Calculated properties

With DFT (r2SCAN), we obtain for B at the Σ7 (321)[-111] symmetric tilt grain boundary in bcc Mo (substituting on the most compressed Mo site, one solute atom per 0.93 nm²) (remark: this method missed its lab check) a segregation energy from an interstitial site in bulk Mo (negative if bound) of -1.74 eV.

With DFT (r2SCAN), we obtain for hydrogen at the coincidence-lattice interface of molybdenum (110) with the nitrogen-terminated (111) face of TiN (1 solute per 0.98 nm², 14:13 surface unit cell match, twist angle 0.8°, TiN strain 0.2% and -2.7%) (remark: not checked against measurements; an idealized interface, with no sites tried inside the TiN) a segregation energy from an interstitial site in bulk Mo (negative if bound) (most stable site) of -0.75 eV.

With DFT-PBEsol, we obtain for O at the coincidence interface of Mo(110) with O-terminated α-quartz SiO2(0001) (1 solute per 1.19 nm², 17:6 surface unit cell match, twist angle 4.7°, SiO2 strain -0.9% and -4.3%) (remark: not checked against measurements; an idealized interface, with no sites tried inside the SiO2; the partner has distorted) a segregation energy from an interstitial site in bulk Mo (negative if bound) (most stable site) of -3.42 eV.

Calculations on B-segregated Mo(110)/wz-AlN(000-1) coincidence interface, N-terminated (1 solute per 0.84 nm², 6:5 surface unit cell match, twist angle 19.5°, AlN strain 1.4% and -0.6%) with DFT (r2SCAN) (remark: not checked against measurements; an idealized interface, with no sites tried inside the AlN) yield a segregation energy from an interstitial site in bulk Mo (negative if bound) (most stable site) of -1.80 eV.

With DFT-PBEsol, we obtain for hydrogen at the coincidence-lattice interface between Mo(110) and the Si-terminated (111) face of cubic 3C-SiC (1 solute per 0.84 nm², 6:5 surface unit cell match, twist angle 19.5°, SiC strain 2.3% and 0.2%) (remark: not checked against measurements; an idealized interface, with no sites tried inside the SiC) a segregation energy from an interstitial site in bulk Mo (negative if bound) (most stable site) of -0.79 eV.

With DFT-PBEsol, we obtain for N at the coincidence interface of Mo(110) with N-terminated WC-type TaN(0001) (1 solute per 1.05 nm², 15:14 surface unit cell match, twist angle 0.4°, TaN strain 1.4% and -0.7%) (remark: not checked against measurements; an idealized interface, with no sites tried inside the TaN) a segregation energy from an interstitial site in bulk Mo (negative if bound) (most stable site) of -2.02 eV.